DFT-r2SCAN run on regular O atom near the interface of nitrided SiO2 on the polar faces of 4H-SiC, 1.5 Å into the amorphous SiO2 from interface 2, the C face, (000-1), of 4H-SiC against nitrided SiO2, total charge +1, reaction: H in a bond of the channel → H on the interface's O (remark: one path at one site in one model; not checked against measurements) finished: Ea,fwd = 0.55 eV, reverse activation energy = 1.63 eV, reaction energy = -1.07 eV
LC-ωPBE run on oxygen vacancy (V_O) in the vicinity of the GeO2/Ge(001) interface, 5.1 Å into the amorphous GeO2 from interface 2, total charge 0, reaction: Ge-Ge + a free H atom → Ge• + H-Ge, or a bridge of H (remark: one path at one site in one model; the start is hardly a minimum; not checked against measurements) finished: Ea,fwd = 0.04 eV, reaction energy = -2.34 eV